Computed values

monoclinic HfO2 (P21/c), F on O's site next to Mg on Hf's site, charge -1, on the O site with 3 Hf at 2.04 to 2.14 Å, atom: F with 2 Hf at 2.13 to 2.23 Å, 1 Mg at 2.19 Å and 4 O at 2.54 to 2.77 Å, part of the defect / r2SCAN ΔSCF (remark: such values missed their lab check, which had only other elements) / ΔEB(F 1s) relative to F_O (q = +1): -1.01 eV / initial-state component of the F 1s XPS chemical shift, referenced to fluorine substituting for oxygen in the +1 charge state: -1.05 eV / final-state component of the F 1s CLS (vs. F_O with q = +1): 0.04 eV
amorphous WO3 slab with a surface OH density of 4.1 per nm², modeling the native oxide on tungsten, bis(ethylcyclopentadienyl)ruthenium adsorbed on a full inhibitor layer of trimethoxy(propyl)silane (bound by Si(nPr)(OMe)3 + H* → SiC5H13O2* + CH4O; 2.0 per nm²), 1.46 nm² cell / r2SCAN+rVV10 (remark: one patch of a glass that a learned potential made) / smallest separation between an H atom of the molecule and an O atom of an inhibitor: 2.32 Å / precursor Ru height relative to the top of the undisturbed layer (highest heavy atom): 1.0 Å / Bader net charge of the adsorbate: 0.01 e
silyl-transfer reaction TiI4 + SiH2Cl2 → Ti(SiHCl2)I3 + HI in the gas phase / ωB97M-V//ωB97X-D3(BJ) (remark: not checked against measurements) / Δ‡H at 298 K (singlet PES, referenced to separated reactants): 183.4 kJ/mol
Pca2₁ HfO2 with 3.12% Ba on cation sites, compensated by vacancies on 1.56% of O sites, (001) film at +2% biaxial strain, one quasi-random Hf31BaO63 cell, lowest unconstrained path found for polarization reversal in 32 formula units / r2SCAN+rVV10 (remark: not checked against measurements; the path passes a structure below both polar states; its saddle is one of uniform reversal) / energy barrier for polarization reversal: 23.4 meV per formula unit